Simulation summary

1. ZnSc2O4 (space group Fd-3m): DFT-r2SCAN energy of formation -3.18 eV per atom
2. SrHgOSe (space group R3m): DFT (LDA) volume 25.5 Å³ per atom
3. KCuI4 (space group Cm): r2SCAN+rVV10 density 4.41 g/cm³, energy above competing phases 129 meV/atom, cohesive energy 2.34 eV/atom, states at Fermi level 0.19 per eV per atom
4. K₂P₂S₆ (space group Immm, No. 71): DFT-r2SCAN density 2.08 g/cm³, energy above competing phases -41 meV/atom, cohesive energy 3.41 eV/atom
5. BiHgI₅ (space group P4/n, No. 85): r2SCAN+rVV10 energy above competing phases 55 meV/atom
6. chalcopyrite CdSiAs₂ (space group I4̄2d, No. 122): DD-r2SCANH with spin-orbit coupling computed band gap 1.45 eV [experiment: band gap 1.6 eV (chalcopyrite, 298 K)]
7. Tl₂ZrCl₆ (space group P2₁/c, No. 14): DFT-HSE06 computed band gap 4.34 eV
8. scheelite-type ZrGeO₄: DFT-HSE06 computed band gap 5.78 eV
9. Sr₂PtH₆ (space group Fm3̄m, No. 225): DFT-r2SCAN density 5.56 g/cm³, energy above competing phases 141 meV/atom, cohesive energy 3.12 eV/atom, states at Fermi level 0.30 per eV per atom
10. SI₂ (space group P4₂nm, No. 102): DFT-HSE06 computed band gap 0.86 eV
11. ScHfAl₃C₄ (space group P6₃mc, No. 186): PBEsol, harmonic lowest optical phonon at Γ (negative if imaginary) by PBEsol 58 cm⁻¹, highest phonon at Γ without the LO shift by PBEsol 794 cm⁻¹, lowest phonon among the waves that double the cell (negative if imaginary) by PBEsol 38 cm⁻¹, most imaginary phonon (negative, or 0 if there is none) by PBEsol 0 cm⁻¹, top of the phonon spectrum by PBEsol 824 cm⁻¹, mean phonon frequency by PBEsol 415 cm⁻¹
12. Sr₃Pt (space group I4/mcm, No. 140): DFT-PBE energy of formation -0.26 eV per atom